Calculated properties

Formula, Space group, System, Functional, Remark, Result
BaMg2MnSe4, Cmcm, "neutral selenium-site vacancy (next to 3 Mg and 1 Mn), 32-atom cell", PBEsol, doubtful: it relaxed to a cell whose proportions differ from the given one's by over 8%, net spin moment of the cell 0.000 μB; largest spin moment on one atom 4.216 μB
ScAl5N6, P3m1, "neutral nitrogen interstitial, 48-atom cell", Hartree-Fock, -, net spin moment of the cell 1 μB; largest spin moment on one atom 0.374 μB
Ba3AlN3, P63/m, "neutral Ba vacancy, 42-atom cell", MS0, doubtful, net spin moment of the cell 2 μB
zinc-blende GaN, F-43m, "W substituting for Ga, 1 in 16", GAM, "doubtful: the moment doesn't fit the electron count, so bands are partly filled on this k-mesh", net spin moment of the cell 2.344 μB; largest spin moment on one atom 1.479 μB
Ba3InSe4Cl, I4/mcm, "neutral chlorine-site vacancy, 36-atom cell", N12, doubtful: the result may owe much to the strain of another method's geometry, net spin moment of the cell 0.249 μB; largest spin moment on one atom 0.005 μB
Nb2GaC MAX phase, -, "iron-on-gallium substitution, 12.5% Fe", r²SCAN, doubtful, net spin moment of the cell 2.796 μB
Ta2O5, Cmmm, "tin-on-tantalum substitution, 1 in 8", r²SCAN, "doubtful: the moment doesn't fit the electron count, so bands are partly filled on this k-mesh", net spin moment of the cell 0.552 μB; largest spin moment on one atom 0.053 μB
NaAgC2, P4/mmm, "neutral silver interstitial, 32-atom cell", HSE06, doubtful, net spin moment of the cell 0.000 μB; largest spin moment on one atom 0.000 μB
Lu2Ge2O7, C2/m, "N substituting for O (site 3 of 3), 1 in 21", r²SCAN, -, net spin moment of the cell 1 μB; largest spin moment on one atom 0.655 μB
ScVO4, P2/c, "neutral V vacancy, 48-atom cell", BLYP, -, net spin moment of the cell 5 μB; largest spin moment on one atom 1.284 μB
Na3InSb2, P21/c, "germanium-on-antimony substitution (site 3 of 4), 1 in 16", PBEsol, doubtful, net spin moment of the cell 0.325 μB; largest spin moment on one atom 0.061 μB
SrNi6P2, P4/mmm, "neutral Ni interstitial, 36-atom cell", PBEsol, doubtful, net spin moment of the cell 1.239 μB
KMnCl3, I4/mcm, "neutral chlorine-site vacancy (2-fold site), 30-atom cell", PBEsol, doubtful, net spin moment of the cell 0.000 μB; largest spin moment on one atom 4.230 μB
Li3ClI2, Imm2, "neutral iodine-site vacancy, 30-atom cell", r²SCAN, -, net spin moment of the cell 1 μB; largest spin moment on one atom 0.038 μB
AgCo2GaF8, Cmmm, "neutral cobalt-site vacancy, 24-atom cell", PBEsol, "not the ground state; doubtful: the moment doesn't fit the electron count, so bands are partly filled on this k-mesh", net spin moment of the cell 10.83 μB; largest spin moment on one atom 2.855 μB
monoclinic wolframite ScNbO4, -, "barium-on-scandium substitution, 1 in 4", r²SCAN, -, net spin moment of the cell 1 μB; largest spin moment on one atom 0.452 μB
CaGa4O7, C2/c, "arsenic-on-oxygen substitution (site 3 of 4), 1 in 14", PBEsol, -, net spin moment of the cell 1 μB; largest spin moment on one atom 0.368 μB
Be3ZnSe4, P-43m, "Cu substituting for Zn, 1 in 8", PBEsol, doubtful, net spin moment of the cell 0.244 μB; largest spin moment on one atom 0.069 μB
Cd7S3SeTe3, R3m, "neutral Cd vacancy (site 7 of 7), 42-atom cell", PBEsol, "doubtful: the moment doesn't fit the electron count, so bands are partly filled on this k-mesh", net spin moment of the cell 0.535 μB; largest spin moment on one atom 0.123 μB
Rb2CuAuCl6, I4/mmm, "neutral Au vacancy, 40-atom cell", r²SCAN, doubtful, net spin moment of the cell 1 μB
CuBS2, I-42d, "Pb substituting for Cu, 10% Pb", DD-r2SCANH, doubtful, net spin moment of the cell 0.250 μB; largest spin moment on one atom 0.030 μB
Bi2Se3O10, C2/c, "Al substituting for Se (3-fold site), 1 in 6", LDA, -, net spin moment of the cell 1 μB; largest spin moment on one atom 0.277 μB
ZnAl6SnN8, P-42m, "lead-on-aluminum substitution (site 3 of 3), 1 in 12", r²SCAN, "doubtful: the moment doesn't fit the electron count, so bands are partly filled on this k-mesh", net spin moment of the cell 0.778 μB; largest spin moment on one atom 0.131 μB
NpB6, P4/mmm, "neutral neptunium-site vacancy, 28-atom cell", BLYP, "doubtful: the moment doesn't fit the electron count, so bands are partly filled on this k-mesh", net spin moment of the cell 4.332 μB; largest spin moment on one atom 3.721 μB